Calculated properties

We ran r2SCAN+rVV10 on Ag3BiSe3 in R-3, no. 148 and found that its shear modulus is 17.3 GPa, its Young's modulus is 45.1 GPa, its Poisson ratio is 0.30, its density is 7.62 g/cm³, its hydrostatic bulk modulus is 37.3 GPa and its universal anisotropy index is 1.5.
We ran r2SCAN on Dy8CoGa3 in P63mc and found that its shear modulus is 31.3 GPa, its Young's modulus is 79.6 GPa, its Poisson ratio is 0.27, its density is 8.80 g/cm³, its hydrostatic bulk modulus is 57.4 GPa and its universal anisotropy index is 0.59.
We ran r2SCAN+rVV10 on C12H14Cl2 in P21/c and found that its shear modulus is 7.3 GPa, its Young's modulus is 18.3 GPa, its Poisson ratio is 0.26, its density is 1.49 g/cm³, its hydrostatic bulk modulus is 12.3 GPa and its universal anisotropy index is 3.3.
We ran r2SCAN on Nd2Co12P7 in P-6, no. 174 and found that its shear modulus is 105 GPa, its Young's modulus is 267 GPa, its Poisson ratio is 0.27, its density is 7.83 g/cm³, its hydrostatic bulk modulus is 190 GPa and its universal anisotropy index is 0.01.
When Ca3Au8Si3 in C2/m is calculated with r2SCAN, the shear modulus is 29.9 GPa, the Young's modulus is 80.8 GPa, the Poisson ratio is 0.35, the density is 10.9 g/cm³, the hydrostatic bulk modulus is 87.4 GPa and the universal anisotropy index is 0.58.
We ran r2SCAN on Sr5(BO3)3Br in C2221 and found that its shear modulus is 26.0 GPa, its Young's modulus is 70.2 GPa, its Poisson ratio is 0.35, its density is 4.28 g/cm³, its hydrostatic bulk modulus is 75.4 GPa and its universal anisotropy index is 1.2.
When Mn2Ni3IrGa2 in P-4m2 is calculated with r2SCAN, the shear modulus is 57.2 GPa, the Young's modulus is 155 GPa, the Poisson ratio is 0.36, the density is 10.2 g/cm³, the hydrostatic bulk modulus is 178 GPa and the universal anisotropy index is 6.8.
We ran r2SCAN on RhV4S8 in P-1, no. 2 and found that its shear modulus is 48.8 GPa, its Young's modulus is 120 GPa, its Poisson ratio is 0.23, its density is 4.22 g/cm³, its hydrostatic bulk modulus is 73.1 GPa and its universal anisotropy index is 0.22.